At the HSE level, In2WO6 (P4_2/mnm) shows an ε∞ of 4.59, a refractive index of 2.14, a birefringence of 0.102, a sub-bandgap reflectance of 0.132 and an αe of 14.4 Å³ per formula unit.
According to r2SCAN+rVV10, Ba2SiSe3S (P2_1/m) (remark: without LO-TO splitting) has a highest optical phonon frequency at Γ of 504 cm^-1.
At the r²SCAN level, stannite Cu2MnSnS4 (I-42m) shows a F_vib(50 K) of 35 meV per atom, a F_vib(100 K) of 31 meV per atom, a F_vib(200 K) of 13 meV per atom, a F_vib(298 K) of -16 meV per atom, a F_vib(600 K) of -145 meV per atom and a F_vib(1000 K) of -376 meV per atom.
According to r2SCAN with spin–orbit coupling, electrons in Ti(PO4)F (C2/c) has a thermoelectric power (TEP) at 600 K with doping of 1e+18 per cubic centimetre of -774 μV/K, a thermoelectric power (TEP) at 600 K with doping of 1e+19 per cubic centimetre of -575 μV/K, a thermoelectric power (TEP) at 600 K with doping of 1e+20 per cubic centimetre of -378 μV/K and a thermoelectric power (TEP) at 600 K with doping of 1e+21 per cubic centimetre of -186 μV/K.
At the r²SCAN level, MgGaON (Pca2_1) (600 K) shows a phonon frequency at 50% of cumulative κ_lat (grain size 100 nm) of 131 cm^-1 and a phonon frequency at 90% of cumulative κ_lat (grain size 100 nm) of 277 cm^-1.
At the r2SCAN+rVV10 level, La3MnGaSe7 (P63) (at 300 K) shows a median mean free path of heat-carrying phonons of 34 nm, a κ-weighted median phonon speed of 2.0 km/s and a median lifetime of heat-carrying phonons of 14 ps.
According to r2SCAN with spin–orbit coupling, holes in BaCu2O4 (I4_1/a) (remark: The undoped crystal's own electrons and holes change the coefficient by 10 μV/K or more up to 10¹⁸ per cm³ at 600 K and up to 10²⁰ at 900 K, and the second set's often at heavier doping and lower temperature too. Those values hang on the gap, and on giving electrons and holes the same relaxation time. r2SCAN usually makes a gap too narrow. HSE06 gives these bands a gap of 2.22 eV; The holes are so heavy that they may hop rather than move in bands, which the calculation assumes) has a thermoelectric power (TEP) at 600 K with doping of 1e+18 per cubic centimetre of 789 μV/K, a thermoelectric power (TEP) at 600 K with doping of 1e+19 per cubic centimetre of 700 μV/K, a thermoelectric power (TEP) at 600 K with doping of 1e+20 per cubic centimetre of 503 μV/K and a thermoelectric power (TEP) at 600 K with doping of 1e+21 per cubic centimetre of 304 μV/K.
According to r2SCAN with spin–orbit coupling, holes in ordered Hg0.5Zn0.5Te (I-42d) (remark: The undoped crystal's own electrons and holes change the coefficient by 10 μV/K or more up to 10¹⁸ per cm³ at 600 K and up to 10¹⁹ at 900 K, and the second set's often at heavier doping and lower temperature too. Those values, of which some even have their sign reversed, hang on the gap, and on giving electrons and holes the same relaxation time. r2SCAN usually makes a gap too narrow. HSE06 gives these bands a gap of 0.79 eV) has a peak relaxation-time-normalized power factor at 900 K with S at least 100 μV K⁻¹ in absolute value of 27 ×10¹⁰ W/(m K² s).